| crystal | space group | case | functional | remark | result |
|---|---|---|---|---|---|
| α-cristobalite SiO2(101) with a single-silanol density of 4.9 nm⁻² | - | band of the O-H stretch of OH bonded to Hf and Si (one mode per cell) at the reacting site after the step O-Hf(OMe)3* → O-HfH(OMe)2* + H2C=O (earlier: Hf(OMe)4 monomer binds at O-H and loses OMe as MeOH), 1.6 nm² per periodic cell | rev-vdW-DF2 | the product may have lower forms | d_avg of the bonds involved in the stretching mode 0.980 Å |
| gas-phase MoF5···SiH(CH3)3 adduct formed prior to ligand exchange to MoHF4 and SiF(CH3)3 | - | calculated as a doublet | ωB97X-D3(BJ) | - | ΔS with respect to the free reactants at 298 K and 1 bar -165.9 J/(mol K); length of the extra molybdenum-silicon bond connecting the two reaction partners 3.21 Å; Mo-Si Mayer bond order (extra bond between the reactants) 0.20; net Hirshfeld charge on the first reactant moiety -0.18 e; integrated spin density on the atoms of reactant 1 0.99 |
| TiN(111)/monoclinic HfO2(001)/TiN(111) capacitor | - | Hf atom (bonded to 6 O at 2.05 to 2.23 Å and 1 N at 2.17 Å; bonded to the added N; 2.7 Å into the monoclinic HfO2(001) from the electrode's outer plane) at interstitial N (1.4 Å outside the electrode's outer plane) in a stack | PBEsol ΔSCF on r2SCAN geometries | atoms' shifts narrowly missed their lab check; one small model of the interface; a final state screened by an electron from the metal, up to 1 eV under the poorly screened one; the oxide's binding energies are probably too high | ΔBE (Hf 4f, Fermi-referenced solid minus vacuum-referenced HfF4 gas) -8.72 eV |
| breaking of the Si-O bond in a cluster model of SiO2, Si(OH)2F-OSiH3, on reaction with F⁻ in the aqueous phase | - | no extra explicit waters, [etchant] = 1 mol/L, by an associative mechanism | DLPNO-CCSD(T)/CBS//B3LYP-D4 plus ωB97M-V/SMD solvation | this method missed its lab check; with so few waters the barrier may be far off | ΔG‡(25 °C, largest rise from reactants or any earlier minimum) 68.3 kJ/mol; decadic logarithm of the Eyring–Polanyi rate per bond in s⁻¹ at 25 °C with etchant at 1 mol dm⁻³ 0.8 |
| As-doped β-Ga2O3 (C2/m, 1.67% of Ga sites substituted, 6.3×10²⁰ cm⁻³) | - | neutral dopants periodically arranged on Cs sites with 6-fold oxygen coordination, undoped lattice constants from r2SCAN, SOC omitted | TASK on r2SCAN geometries | not checked against measurements; another form is close in energy, and other methods may prefer it | calculated ⟨E⟩ − Ev of the impurity band in the bandgap 1.81 eV; calculated lowest energy of the dopant-induced band in the gap, referenced to the top of the valence band 1.77 eV; calculated E_max(in-gap impurity band) − Ev 1.82 eV; in-gap impurity band filling 100 %; projection of the in-gap impurity band onto the As atom 29 %; percentage of the dopant-induced band in the gap residing on the atoms next to arsenic 59 % |
| gaseous NbCl5(SMe2) | - | name: pentachloro(dimethyl sulfide)niobium | ωB97M-V//ωB97X-D3(BJ) | - | Nb 4d weight in the excess-electron MO of the relaxed anion 68 %; Cl 3p weight in the excess-electron MO of the relaxed anion 26 %; excess-electron orbital weight outside the occupied free-atom shells (relaxed anion) 5 %; RMS orbital radius of the additional electron in the relaxed negative ion 1.7 Å |
| AlIr | Pm-3m | free-standing (110) slab, 0.64 nm thick,, 3 atomic layers thick, top surface covered by an ordered hydrogen overlayer at 7.9 atoms nm⁻², T = 300 K, current ∥ [001], from atomic-sphere projections | DFT-r2SCAN | - | ballistic conductance fraction on the H adatoms 0.8 % |
| YF3 (010) with one YF3 unit added | - | reaction Y(hfac)* + 2 F* → YF2(hfac)(g) at the added Y atom (originally bonded to 6 F), 1.66 nm² slab cell | r2SCAN+rVV10 | not checked against measurements | desorption energy of the etching product 3.26 eV |
| diffusion of the interstitial Cl along the Σ7 (21-30) twin boundary in WC-type TaN | - | - | RPBE | not checked against measurements | ΔEm ([0001]) 2.57 eV |
| MgO | - | boron–sodium defect pair (B_Mg–Na_Mg), charge 0, atom: O with 1 B at 1.40 Å, 3 Mg at 2.14 to 2.25 Å and 1 Na at 2.24 Å, 1.4 Å from the defect | r2SCAN ΔSCF | such values missed their lab check | O 1s BE shift vs. pristine crystal 1.63 eV; O 1s initial-state CLS vs. defect-free bulk 1.43 eV; screening contribution to the O 1s binding-energy shift with respect to the pristine crystal 0.20 eV |
| gaseous AlMe(O2CH) | - | name: (formato)(methyl)aluminium | binary-encounter-Bethe (BEB) theory on G0W0 levels//ωB97X-D3(BJ) | this method missed its lab check | maximum total electron ionization cross section σ_max 11.2 Å² |
| interstitial H near the interface of Al2O3 on Si(001) | - | 0.0 Å into the amorphous Al2O3 from interface 2, the lower (001) face of Si against Al2O3, bonded to 1 Si at charge +1, bonded to 1 Si at charge -1, Fermi level at the VBM of Si, against H2 molecules | DFT-HSE06 | one site in one model; not checked against measurements | E_f (q = +1) 0.33 eV; E_f (q = -1) 0.78 eV |